DFT results

r2SCAN meta-GGA run on tetragonal Sc5IrZn4 (space group #123), manganese on the scandium site (site 1 of 3), 1 out of 20 (remark: doubtful: the cells may be in different spin or electronic states, so their differences needn't come from the stated change) finished: density of electronic states g(E) within roughly 0.4 eV on either side of the Fermi level = 0.597 states/eV per atom
r2SCAN meta-GGA run on rhombohedral BaMg2Ag4Zn (space group #166), neutral magnesium-on-barium antisite defect, 32 atoms per supercell finished: average outward displacement of the defect's nearest neighbors = -0.043 Å, maximum displacement of a host atom from its unrelaxed position = 0.122 Å
DFT-LDA run on trigonal NiPt (space group #156), (11-20) facet, 8.0 Å thin film finished: density of electronic states g(E) within roughly 0.2 eV on either side of the Fermi level = 1.879 states/eV per atom, spin polarization near the Fermi level = -53.68 %, highest spin moment of any atom = 0.896 μB
DFT-LDA run on orthorhombic Ag2SnS2Se (space group #36), (100) facet, 18.3 Å thin film finished: E_vac − E_CBM = 4.96 eV
HSE06 hybrid DFT run on BaSbGaS4 (space group P21/m), Cd substituting for Ga, 1 in 4 finished: calculated widest DOS gap near the Fermi level EF = 2.610 eV, calculated energy separation between the highest filled and lowest empty states = 0.000 eV
DFT (PBEsol) run on Au2Cu2SnSb (space group I4mm) finished: volume = 18.0 Å³/atom
DFT (PBEsol) run on Ag2CO3 (space group P21/m), Ir substituting for Ag, 25% Ir (remark: doubtful: the moment doesn't fit the electron count, so bands are partly filled on this k-mesh) finished: M_tot per cell = 0.584 μB, highest spin moment of any atom = 0.356 μB
OFR2 run on cubic TiCr2 (space group #227), cadmium on the titanium site, 1 out of 8 finished: density of electronic states g(E) within roughly 0.4 eV on either side of the Fermi level = 0.832 states/eV per atom
DFT (PBEsol) run on rhombohedral Co4NiAl3 (space group #160), (11-20) facet, 5.2 Å thin film finished: density of electronic states g(E) within roughly 0.2 eV on either side of the Fermi level = 1.097 states/eV per atom, spin polarization near the Fermi level = -62.83 %, highest spin moment of any atom = 1.894 μB
HSE06 hybrid DFT run on Zr3Cu4Si4 (space group C2/m), Hf substituting for Zr (12-fold site), 1 in 9 finished: ΔE_sub = 0.32 eV
DFT (PBEsol) run on tetragonal ZrTi6N7 (space group #139) finished: B0 = 287 GPa
DFT (PBEsol) run on Mg2Cd4SeS4Te (space group Cm) finished: direction-averaged hole mass mh (harmonic mean) = 0.440 m₀, ΔH_mix relative to Mg2Cd4Se5Te (Cm) and Mg2Cd4S5Te (Cm) = 1.003 meV/atom
r2SCAN meta-GGA run on Li8O2Br3Cl (space group Amm2) finished: volume = 14.5 Å³/atom
DFT (PBEsol) run on triclinic ordered Sr0.5Ca2.5IrO6 (space group #1) (remark: doubtful) finished: highest spin moment of any atom = 1.510 μB
OFR2 run on cubic Ta6GaSb (space group #200), neutral antimony-on-tantalum antisite defect, 32 atoms per supercell finished: density of electronic states g(E) within roughly 0.4 eV on either side of the Fermi level = 0.752 states/eV per atom
PET-OMat-S (machine-learned potential) run on trigonal ordered Hg2NI0.75Cl0.25 (space group #164) (remark: doubtful: the cell and its end members may not have kept one structure) finished: ΔH_mix relative to Hg2NCl (P63/mmc) and Hg2NI (P63/mmc) = 1.326 meV/atom
DFT (PBEsol) run on tetragonal WPtCu (space group #129), (100) facet, 6.9 Å thin film finished: calculated band gap = 0.00 eV
DFT (PBEsol) run on monoclinic ordered Mg0.2Cd0.2Zn0.6Te (space group #8), (010) facet, 8.8 Å thin film finished: E_vac − E_CBM = 3.49 eV
PET-OMAD-S (machine-learned potential) run on rhombohedral Ba2MgAu6Si (space group #166), (11-20) facet, 10.1 Å thin film finished: γ_surf = 0.65 J/m2
vdW-DF-cx run on tetragonal Cs2MoCl4Br2 (space group #139), barium on the cesium site, 1 out of 8 finished: calculated energy separation between the highest filled and lowest empty states = 0.000 eV
r2SCAN meta-GGA run on Au3Cu2Zn3 (space group P-62m), Pd substituting for Au, 1 in 9 finished: density of electronic states g(E) within roughly 0.4 eV on either side of the Fermi level = 0.296 states/eV per atom
HSE06 hybrid DFT run on triclinic Zr5TaAsN5 (space group #1), distant pair (remark: doubtful: it includes the strain energy of another functional's geometry) finished: E(pair) − E(isolated defects) = -1.499 eV
PET-MAD-S 1.6 (machine-learned potential) run on triclinic Ti13Mo13Si2C24 (space group #1), middle pair finished: E(pair) − E(isolated defects) = -0.409 eV
rev-vdW-DF2 run on tetragonal Mg2TaPd9 (space group #123), cadmium on the magnesium site, 1 out of 8 finished: density of electronic states g(E) within roughly 0.4 eV on either side of the Fermi level = 0.702 states/eV per atom